Computed values

NaVO2 (C2/m, No. 12) by r2SCAN+U → energy above hull 0.0 meV/atom, density 4.21 g/cm³